Computed values

Formula; System; Theory; Remark; Arrhenius activation energy Ea with the adsorbed state as initial state, T = 250 °C [eV]; log10 of the forward rate constant from the adsorbed state (s⁻¹) at 250 °C; Base-10 logarithm of the reverse rate coefficient in s⁻¹ at 250 °C; log10 of the reactive sticking probability at 250 °C
amorphous SiO2 with 4.1 F per nm²; reaction F* + aniline → NHPh* + HF, 1.45 nm² cell, gas at 10 Pa; transition-state theory on HSE06-D3(BJ)//r²SCAN+rVV10; "r2SCAN+rVV10 missed its lab check on sticking probabilities; one patch of a glass that a learned potential made; the slab has a lower form"; 1.40; -1.7; 8.0; -12.2